Computed values

Within PET-OMat-S (machine-learned potential), Zr2Nb2MoC5 in R-3m is found to have a polycrystalline shear modulus in the Voigt-Reuss-Hill approximation of 156.9 GPa, a VRH Young's modulus of 391.7 GPa, a stiffness matrix element C11 of 454.2 GPa, a stiffness matrix element C12 of 149.8 GPa, a stiffness matrix element C13 of 172.4 GPa and a stiffness matrix element C33 of 437.9 GPa.
Mo<sub>3</sub>Co in Pm-3n was studied in PET-OMat-S (machine-learned potential), where its polycrystalline shear modulus in the Voigt-Reuss-Hill approximation equals 96.95 GPa, its VRH Young's modulus equals 256.4 GPa, its stiffness matrix element C11 equals 423.2 GPa, its stiffness matrix element C12 equals 149.5 GPa, its stiffness matrix element C44 equals 76.75 GPa and its ν (Hill average) equals 0.323.